DFT results

When the reaction PH3(g) → PH2* + H* (dissociative adsorption; PH2 goes to the Ge rest atom and H to the Ge adatom) at an adatom and the nearest rest atom (bare Ge and bare Ge) on clean Ge(111)-(2×2) adatom reconstruction (1.66 nm² cell) is calculated with transition-state theory on HSE06-D3(BJ)//r2SCAN+rVV10 (remark: r2SCAN+rVV10 missed its lab check on barriers), the log10 of the gas-surface reaction rate in s⁻¹ per free site at a reactant gas pressure of 1 Torr and 300 °C is 2.3, the log10 of the gas-surface reaction rate in s⁻¹ per free site at a reactant gas pressure of 1 Torr and 400 °C is 2.3, the log10 of the gas-surface reaction rate in s⁻¹ per free site at a reactant gas pressure of 1 Torr and 500 °C is 2.3, the base-10 logarithm of the rate constant (s⁻¹) at 300 °C, with the adsorbed state as the initial state is 9.5, the base-10 logarithm of the rate constant (s⁻¹) at 400 °C, with the adsorbed state as the initial state is 9.9 and the base-10 logarithm of the rate constant (s⁻¹) at 500 °C, with the adsorbed state as the initial state is 10.2. When the band of the symmetric C-H stretch of CH3 bonded to C (3 modes per cell) at the reacting site before the step O-H* + O-Hf(NEtMe)3* → (O)2Hf(NEtMe)2* + HNEtMe (earlier: Hf(NEtMe)4 binds at O-H and loses NEtMe as HNEtMe) on amorphous SiO2 with 4.1 OH/nm² (1.5 nm² cell) is calculated with rev-vdW-DF2 (remark: one small patch, and a learned potential made the glass), the average length of the stretching bonds is 1.103 angstrom. When an O atom (bonded to 3 In; 2.62 Å from the defect) at an O vacancy (charge +2; the missing O was bonded to 4 In; nearest metals In at 2.2 Å, In at 2.3 Å, In at 2.3 Å, In at 2.7 Å and In at 3.6 Å) in am-In2O3 is calculated with HSE06 on r2SCAN geometries (remark: such values missed their lab check; a learned potential made the glass; includes a lasting rearrangement of the glass), the ¹⁷O quadrupole coupling C_Q (eQV_zz/h) is 2.15 MHz. When the TaF4 + HF abstraction channel of the gas-phase H + TaF5 reaction is calculated with transition-state theory with Eckart tunneling on ωB97M-V//ωB97X-D3(BJ) (remark: not checked against measurements; strong spin-orbit coupling is left out), the common logarithm of the high-pressure limiting rate coefficient in cm³ molecule⁻¹ s⁻¹ at 100 °C is -20.9, the common logarithm of the high-pressure limiting rate coefficient in cm³ molecule⁻¹ s⁻¹ at 200 °C is -18.7, the common logarithm of the high-pressure limiting rate coefficient in cm³ molecule⁻¹ s⁻¹ at 300 °C is -17.2 and the common logarithm of the high-pressure limiting rate coefficient in cm³ molecule⁻¹ s⁻¹ at 400 °C is -16.2.